Simulation summary

formula & symmetry & case & functional & remark & result \\
\hline
monoclinic ZrO2 & P21/c & Rh on Zr's site & HSE06 hybrid DFT & - & 300 K emission peak width (FWHM) for capture of a CBM electron by the 0 charge state 0.61 eV \\
wurtzite BeO & P63mc & Mo on Be's site & HSE06 hybrid DFT & - & emission FWHM at 300 K for hole capture in charge state 0 0.82 eV \\
CuAu-ordered AlAs$_2$Ga & P$\bar{4}$m2 & carbon incorporated on the aluminum sublattice (C$_\text{Al}$), alloy with ordered site occupancies & DD-RSH-CAM & this method missed its lab check on levels & emission FWHM at 300 K for hole capture in charge state 0 0.24 eV \\
BN & F$\bar{4}$3m & molybdenum incorporated on the boron sublattice (Mo$_\text{B}$) & HSE06 hybrid DFT & - & emission FWHM at 300 K for hole capture in charge state 0 0.55 eV \\
tetragonal perovskite BaO$_3$Ti & - & ruthenium at an interstitial site (Ru$_\text{i}$) & HSE06 hybrid DFT & the perfect host is probably unstable at 0 K; a lower state may be missing; this method missed its lab check on levels & emission FWHM at 300 K for hole capture in charge state +2 0.66 eV \\
B4 OZn & - & phosphorus incorporated on the oxygen sublattice (P$_\text{O}$) & DD-RSH-CAM & this method missed its lab check on levels & emission FWHM at 300 K for hole capture in charge state -1 0.51 eV \\
ferroelectric LiO$_3$Ta & - & copper incorporated on the lithium sublattice (Cu$_\text{Li}$) & DD-RSH-CAM & this method missed its lab check on levels & emission FWHM at 300 K for hole capture in charge state 0 0.74 eV \\
zircon-type O$_4$SiZr & - & bismuth incorporated on the zirconium sublattice (Bi$_\text{Zr}$) & HSE06 hybrid DFT & a charge may not be stable; this method missed its lab check on levels & 300 K emission peak width (FWHM) for capture of a CBM electron by the 0 charge state 0.70 eV \\
rutile germanium oxide & - & cerium incorporated on the germanium sublattice & DD-RSH-CAM & not checked against measurements & 300 K emission peak width (FWHM) for capture of a CBM electron by the +1 charge state 0.80 eV \\
zinc-blende CSi & - & chromium incorporated on the carbon sublattice (Cr$_\text{C}$) & HSE06 hybrid DFT & this method missed its lab check on levels & 300 K emission peak width (FWHM) for capture of a CBM electron by the +2 charge state 0.40 eV \\
c-AsB & - & oxygen incorporated on the arsenic sublattice (O$_\text{As}$) & DD-RSH-CAM & this method missed its lab check on levels & emission FWHM at 300 K for hole capture in charge state -1 0.24 eV \\
rutile F$_2$Mg & - & yttrium incorporated on the magnesium sublattice (Y$_\text{Mg}$) & DD-RSH-CAM & a lower state may be missing; this method missed its lab check on levels & emission FWHM at 300 K for hole capture in charge state 0 0.82 eV \\
2H-MoS2 & P63/mmc & Cl on S's site & HSE06 hybrid DFT & this method missed its lab check on levels & emission FWHM at 300 K for hole capture in charge state 0 0.30 eV \\
rock-salt MgO & - & rhenium incorporated on the magnesium sublattice (Re$_\text{Mg}$) & DD-RSH-CAM & - & emission FWHM at 300 K for hole capture in charge state +1 0.79 eV \\
Al$_7$BN$_8$ & Cm & magnesium incorporated on the boron sublattice (Mg$_\text{B}$), alloy with ordered site occupancies & HSE06 hybrid DFT & not checked against measurements & 300 K emission peak width (FWHM) for capture of a CBM electron by the 0 charge state 0.58 eV \\
zinc-blende InP & F$\bar{4}$3m & molybdenum incorporated on the indium sublattice (Mo$_\text{In}$) & DD-RSH-CAM & - & emission FWHM at 300 K for hole capture in charge state 0 0.28 eV \\
zinc-blende GaP & F-43m & Cu on Ga's site & DD-RSH-CAM & may be too deep; this method missed its lab check on levels & emission FWHM at 300 K for hole capture in charge state -2 0.27 eV \\
B-Nb$_2$O$_5$ & - & scandium incorporated on the niobium sublattice (Sc$_\text{Nb}$) & DD-RSH-CAM & - & 300 K emission peak width (FWHM) for capture of a CBM electron by the -1 charge state 0.82 eV \\
wurtzite GaN & P63mc & Au on Ga's site & HSE06 hybrid DFT & - & 300 K emission peak width (FWHM) for capture of a CBM electron by the 0 charge state 0.42 eV \\
ScAl7N8 & Cm & H on N's site, an ordered alloy, on the 4b site with 3 Al + 1 Sc neighbours at a mean 1.91 Å & DD-RSH-CAM & a charge may not be stable & emission FWHM at 300 K for hole capture in charge state +1 0.78 eV \\
α-Ga$_2$O$_3$ & - & sodium incorporated on the gallium sublattice (Na$_\text{Ga}$) & HSE06 hybrid DFT & a charge may not be stable & 300 K emission peak width (FWHM) for capture of a CBM electron by the -1 charge state 0.74 eV \\
ZnTe & F-43m & B on Te's site & DD-RSH-CAM & - & 300 K emission peak width (FWHM) for capture of a CBM electron by the -1 charge state 0.34 eV \\
α-AlF$_3$ & - & oxygen at an interstitial site (O$_\text{i}$) & DD-RSH-CAM & a lower state may be missing; this method missed its lab check on levels & emission FWHM at 300 K for hole capture in charge state -1 1.33 eV \\
β-N$_4$Si$_3$ & P6$_3$/m & gallium incorporated on the silicon sublattice (Ga$_\text{Si}$) & DD-RSH-CAM & this method missed its lab check on levels & 300 K emission peak width (FWHM) for capture of a CBM electron by the 0 charge state 0.72 eV \\